First-principles data

With r2SCAN+rVV10, we obtain for benzotriazole adsorbed on bare Mo(110) (1.12 nm² cell) a minimum interatomic distance between C of the adsorbed molecule and Mo of the substrate surface of 2.19 angstrom, a minimum interatomic distance between N of the adsorbed molecule and Mo of the substrate surface of 2.18 angstrom, a largest adsorption-induced N–N bond stretch in the molecule of 11 % and a total Bader charge of the adsorbed molecule of -1.73 e.